Computed values

1. HfSnSi₂O₈ (I-4m2, no. 119), point defect In_Si (site 1 of 2), In doping level: 25%: r²SCAN total spin moment m_s of the cell 1 Bohr magnetons, highest spin moment of any atom 0.106 Bohr magnetons